r²SCAN+rVV10 gives a film of fcc Al (100) on cubic Nb₃Sn (100), fit 3 an ideal work of separation of 3.76 J m-2, a smallest cross-interface atomic separation of 2.69 Å and a contact potential difference Φ(film) − Φ(substrate) of 0.722 eV.
r²SCAN+rVV10 gives a film of tetragonal AlInP₂ (112) [zincblende (110)] on rhombohedral CdCN₂ (11-20) an ideal work of separation of 1.29 J m-2, a smallest cross-interface atomic separation of 1.91 Å and an interfacial dipole of 1.05 eV.
r²SCAN+rVV10 predicts that P6/mmm YGa2(10-11) on P41212 MgAs4(101) (remark: this method failed a lab check: work of separation) has an ideal work of separation of 1.21 J m-2.
r²SCAN+rVV10 predicts that a film of hexagonal CdSe (11-20) on rhombohedral RbHoO₂ (10-14) has an ideal work of separation of 0.572 J m-2, a smallest cross-interface atomic separation of 2.19 Å and an interfacial dipole of 1.77 eV.
r²SCAN+rVV10 predicts that a film of double perovskite Ca₃WO₆ (001) on cubic GaAs (100), fit 2 has an ideal work of separation of 1.45 J m-2, a smallest cross-interface atomic separation of 1.86 Å and an interfacial dipole of -2.33 eV.
r²SCAN+rVV10 predicts that NaNbCl₆ in bilayer form has a W_sep of 0.227 J m-2, a tangential interface stiffness (Kt) of 15.2 GPa/nm and a vdW gap between facing atomic planes of 0.113 Å.
r²SCAN+rVV10 gives Fm-3m NdSe(100) on P63/mmc TiSe(10-10) an ideal work of separation of 1.01 J m-2, a smallest cross-interface atomic separation of 2.93 Å and a contact potential difference Φ(film) − Φ(substrate) of -1.48 eV.
r²SCAN+rVV10 predicts that a film of perovskite YScO₃ (100) on orthorhombic CaZrO₃ (100), fit 2 has an ideal work of separation of 3.12 J m-2, a smallest cross-interface atomic separation of 2.10 Å and an interfacial dipole of 0.0463 eV.
r²SCAN+rVV10 predicts that a film of rhombohedral KLaS₂ (10-14) on tetragonal CuInSe₂ (110) has an ideal work of separation of 0.548 J m-2, a smallest cross-interface atomic separation of 2.21 Å and an interfacial dipole of -1.32 eV.
r²SCAN+rVV10 predicts that C2/c Ta6S(10-1) on Fm-3m Cu(100), fit 2 has an ideal work of separation of 3.14 J m-2, a smallest cross-interface atomic separation of 2.34 Å and a contact potential difference Φ(film) − Φ(substrate) of -0.695 eV.
r²SCAN+rVV10 predicts that R-3m CuGaO2(01-12) on F-43m CdS(100) has an ideal work of separation of 0.646 J m-2, a smallest cross-interface atomic separation of 2.26 Å and an interfacial dipole of 0.221 eV.
r²SCAN+rVV10 predicts that a film of antifluorite K₂S (110) on α-AlAsO₄ (01-12), fit 2 has an ideal work of separation of 1.12 J m-2, a smallest cross-interface atomic separation of 2.18 Å and an interfacial dipole of -3.94 eV.
r²SCAN+rVV10 predicts that a film of hexagonal Nd (0001) on orthorhombic NaAlF₄ (010) (remark: this method failed a lab check: work of separation) has an ideal work of separation of 0.330 J m-2.
r²SCAN+rVV10 predicts that a film of CrB-type NiB (010) on orthorhombic NbB (010) has an ideal work of separation of 4.41 J m-2, a smallest cross-interface atomic separation of 2.07 Å and a contact potential difference Φ(film) − Φ(substrate) of 1.09 eV.
r²SCAN+rVV10 gives a film of cubic InSb (110) on monoclinic Sc₂Si₂O₇ (010) an ideal work of separation of 0.450 J m-2, a smallest cross-interface atomic separation of 2.29 Å and an interfacial dipole of 1.12 eV.
r²SCAN+rVV10 gives Im-3m Li(100) on I4/mmm VNi3(001) an ideal work of separation of 2.54 J m-2, a smallest cross-interface atomic separation of 2.42 Å and a contact potential difference Φ(film) − Φ(substrate) of -1.52 eV.
r²SCAN+rVV10 predicts that a film of bcc Li (100) on cubic CoSi (110), fit 4 has an ideal work of separation of 2.26 J m-2, a smallest cross-interface atomic separation of 2.39 Å and a contact potential difference Φ(film) − Φ(substrate) of -2.04 eV.
r²SCAN+rVV10 predicts that a film of cubic CdTe (100) on cubic BaSe (100) has an ideal work of separation of 0.564 J m-2, a smallest cross-interface atomic separation of 2.71 Å and an interfacial dipole of 1.41 eV.
r²SCAN+rVV10 gives P63/mmc AgAlO2(10-10) on P-4m2 AlGaAs2(100) [zincblende (110)] an ideal work of separation of 0.953 J m-2, a smallest cross-interface atomic separation of 1.83 Å and an interfacial dipole of -0.845 eV.
r²SCAN+rVV10 gives a film of cubic SrTiO₃ (110) on rhombohedral CaPtF₆ (01-12) an ideal work of separation of 1.06 J m-2, a smallest cross-interface atomic separation of 2.19 Å and an interfacial dipole of -0.287 eV.
r²SCAN+rVV10 predicts that P42/mnm MoO2(101) on Fd-3m ZrW2(110), fit 2 has an ideal work of separation of 4.26 J m-2 and a smallest cross-interface atomic separation of 1.95 Å.
r²SCAN+rVV10 predicts that a film of fcc Pt (110) on tetragonal Pb₂ZrTiO₆ (110) [perovskite (100)] (remark: this method failed a lab check: work of separation) has an ideal work of separation of 1.69 J m-2.
r²SCAN+rVV10 gives a film of tetragonal ZrH₂ (112) on α-SnWO₄ (010) (remark: this method failed a lab check: work of separation) an ideal work of separation of 1.36 J m-2.
r²SCAN+rVV10 gives a film of cubic LaCd (100) on tetragonal Ta₂Si (101) an ideal work of separation of 2.79 J m-2, a smallest cross-interface atomic separation of 2.79 Å and a contact potential difference Φ(film) − Φ(substrate) of -1.17 eV.